Simulation summary

When GaHf<sub>2</sub>Mn<sub>3</sub> (R-3m) is calculated with r²SCAN, the closest Mn–Ga contact distance is 2.58 Å and the closest Hf–Mn contact distance is 3.00 Å.
When CeCo2Cl8 (C2/c) is calculated with r2SCAN+U+rVV10, the closest Co–Cl contact distance is 2.41 Å and the closest Ce–Cl contact distance is 2.63 Å.
We ran r²SCAN on Cu<sub>2</sub>Se<sub>4</sub>Si (I-42m) and found that its closest Si–Se contact distance is 2.29 Å and its closest Cu–Se contact distance is 2.37 Å.
We ran r2SCAN+rVV10 on Ba<sub>3</sub>Bi<sub>2</sub>S<sub>7</sub> (C2/m) and found that its shortest S–S bond length is 2.09 Å, its closest Bi–S contact distance is 2.50 Å and its closest Ba–S contact distance is 3.14 Å.